DFT results

With PBEsol, we obtain for Mo substituting for Ta in Ta6GaSb (Pm-3) (1 in 24) a substitution energy of -0.20 eV.